First-principles data

When the neutral boron vacancy in YNi2B2C (yttrium nickel borocarbide) (space group I4/mmm) (periodic cell with 30 atoms) is calculated with r2SCAN+rVV10, the D(E) averaged from about 0.4 eV below to about 0.4 eV above E_F is 0.299 states/eV per atom.

When a neutral barium self-interstitial in Ba2TiNbO6 (space group P4/mmm) (periodic cell with 30 atoms) is calculated with revPBE, the D(E) averaged from about 0.4 eV below to about 0.4 eV above E_F is 0.230 states/eV per atom.

We ran r²SCAN on Ti4HfCN4 (space group R3m) and found that its D(E) averaged from about 0.4 eV below to about 0.4 eV above E_F is 0.368 states/eV per atom.

When a lead-on-hafnium substitution (site 2 of 3) in Hf3CN2 (space group P-3m1) (16.7% Pb-doped) is calculated with rSCAN, the D(E) averaged from about 0.4 eV below to about 0.4 eV above E_F is 0.178 states/eV per atom.

When the neutral barium vacancy in BaSi2 (barium silicide) (space group P6/mmm) (periodic cell with 36 atoms) is calculated with GGA-PBE, the D(E) averaged from about 0.4 eV below to about 0.4 eV above E_F is 0.551 states/eV per atom.

We ran r²SCAN on a tungsten-on-molybdenum substitution in Ti3MoCN3 (space group Amm2) (substitution level 1/4) and found that its D(E) averaged from about 0.4 eV below to about 0.4 eV above E_F is 0.335 states/eV per atom.

When a neutral tungsten self-interstitial in TaW2MoSe8 (space group Pmm2) (periodic cell with 24 atoms) is calculated with optB88-vdW (remark: doubtful: the cells may differ in a second way, such as a distortion that only some of them made, so their differences needn't come from the stated change), the D(E) averaged from about 0.4 eV below to about 0.4 eV above E_F is 0.254 states/eV per atom.

We ran rSCAN on Fe (elemental iron) (space group I4/mmm) and found that its D(E) averaged from about 0.4 eV below to about 0.4 eV above E_F is 1.128 states/eV per atom and its largest single-site spin moment (m_max) is 2.164 μ_B. Measurements on Fe (γ (fcc)) find an ordered moment of 0.7 μB (for Fe, precipitates in fcc copper, 1.5-4.6 K, neutron diffraction).

When a germanium-on-aluminum substitution (site 2 of 2) in Ru2Ir2CuAl3 (space group I-4m2) (8.33% Ge-doped) is calculated with GGA-PBEsol (remark: doubtful), the D(E) averaged from about 0.4 eV below to about 0.4 eV above E_F is 0.700 states/eV per atom.

When a gold-on-platinum substitution (next to 8 Co and 4 Mn) in Mn3Co3Pt2 (space group P4mm) (25% Au-doped) is calculated with LDA (remark: not the ground state), the D(E) averaged from about 0.4 eV below to about 0.4 eV above E_F is 1.389 states/eV per atom, the spin polarisation near the Fermi level is -21.61 %, the net μ_spin per cell is 30.59 μ_B and the largest single-site spin moment (m_max) is 3.234 μ_B.

When a tantalum-on-niobium substitution (site 2 of 2) in NbSiC2 (space group P3m1) (substitution level 1/8) is calculated with r²SCAN, the D(E) averaged from about 0.4 eV below to about 0.4 eV above E_F is 0.243 states/eV per atom.

When a molybdenum-on-tungsten substitution (next to 2 C and 4 N) in Nb2W2CN3 (space group Pm) (substitution level 1/6) is calculated with GGA-PBE, the D(E) averaged from about 0.4 eV below to about 0.4 eV above E_F is 0.223 states/eV per atom.

When neutral tellurium on the selenium site (next to 3 Mo) in MoTiSe2Te2 (space group P3m1) (periodic cell with 24 atoms) is calculated with rev-vdW-DF2, the D(E) averaged from about 0.4 eV below to about 0.4 eV above E_F is 0.465 states/eV per atom.

We ran optB86b-vdW on a neutral C-on-Ge antisite in Si4Ge3C (space group P-43m) (32-atom cell) and found that its D(E) averaged from about 0.4 eV below to about 0.4 eV above E_F is 0.108 states/eV per atom.

We ran r²SCAN on ScInZr2N4 (space group R3m) and found that its D(E) averaged from about 0.4 eV below to about 0.4 eV above E_F is 0.162 states/eV per atom.

We ran GGA-PBE on an oxygen-on-fluorine substitution in Cs2CuF6 (space group Fm-3m) (16.7% O-doped) (remark: doubtful) and found that its D(E) averaged from about 0.4 eV below to about 0.4 eV above E_F is 0.646 states/eV per atom and its spin polarisation near the Fermi level is -39.05 %.

When the neutral nitrogen vacancy in GaAlNAs (space group P3m1) (periodic cell with 36 atoms) is calculated with PBE+D3(BJ), the D(E) averaged from about 0.4 eV below to about 0.4 eV above E_F is 0.195 states/eV per atom.

When a neutral Se vacancy (site 2 of 3) in Hf2Se3Te (space group P3m1) (24-atom cell) is calculated with PBE+D3(BJ), the D(E) averaged from about 0.4 eV below to about 0.4 eV above E_F is 0.331 states/eV per atom.

When a phosphorus-on-oxygen substitution in In2CO (space group R3m) (substitution level 1/7) is calculated with GGA-PBE, the D(E) averaged from about 0.4 eV below to about 0.4 eV above E_F is 0.174 states/eV per atom.

We ran r²SCAN on Sn2Si2Ge3C (space group R3m) and found that its D(E) averaged from about 0.4 eV below to about 0.4 eV above E_F is 0.099 states/eV per atom.

When Se (elemental selenium) (space group Pbam) is calculated with RPBE (remark: doubtful), the D(E) averaged from about 0.4 eV below to about 0.4 eV above E_F is 0.421 states/eV per atom.

We ran GGA-PBEsol on CuGaSe2 (CGSe) (space group P3m1) and found that its D(E) averaged from about 0.4 eV below to about 0.4 eV above E_F is 0.205 states/eV per atom.

We ran r²SCAN on Li4Mg3Cd (space group R-3m) and found that its D(E) averaged from about 0.4 eV below to about 0.4 eV above E_F is 0.339 states/eV per atom.

We ran GGA-PBE on hcp Mg (space group P63/mmc) and found that its D(E) averaged from about 0.4 eV below to about 0.4 eV above E_F is 0.395 states/eV per atom.

We ran GGA-PBEsol on neutral scandium on the tin site (next to 6 Ag and 3 Sc) in ScAgSn (space group P31m) (periodic cell with 27 atoms) and found that its D(E) averaged from about 0.4 eV below to about 0.4 eV above E_F is 0.559 states/eV per atom.

We ran GGA-PBE on a cobalt-on-copper substitution in AuCuSb2 (space group P-3m1) (substitution level 1/9) (remark: doubtful: the average over energy may be far from the value at the Fermi level itself, and can even change the other way) and found that its D(E) averaged from about 0.4 eV below to about 0.4 eV above E_F is 0.390 states/eV per atom.

When the neutral molybdenum vacancy in NbMoS4 (space group P-3m1) (periodic cell with 36 atoms) is calculated with PBE+D3(BJ), the D(E) averaged from about 0.4 eV below to about 0.4 eV above E_F is 0.422 states/eV per atom.

When a tin-on-bismuth substitution (3-fold site) in froodite (Bi2Pd) (6.25% Sn-doped) is calculated with r²SCAN, the D(E) averaged from about 0.4 eV below to about 0.4 eV above E_F is 0.408 states/eV per atom.

We ran GGA-PBE on a carbon-on-nitrogen substitution (site 2 of 4) in TiMo7N8 (space group P3m1) (substitution level 1/16) and found that its D(E) averaged from about 0.4 eV below to about 0.4 eV above E_F is 0.456 states/eV per atom.

When TiZrCN (space group P4/mmm) is calculated with LDA, the D(E) averaged from about 0.4 eV below to about 0.4 eV above E_F is 0.331 states/eV per atom.

When the neutral titanium vacancy (site 2 of 2) in NbTi3O8 (space group Cmmm) (periodic cell with 24 atoms) is calculated with GGA-PBEsol, the D(E) averaged from about 0.4 eV below to about 0.4 eV above E_F is 0.511 states/eV per atom.

When Pb substituting for Sn (site 6 of 6) in AuCu2Sn3 (space group Cm) (8.33% Pb) is calculated with GGA-PBE, the D(E) averaged from about 0.4 eV below to about 0.4 eV above E_F is 0.362 states/eV per atom.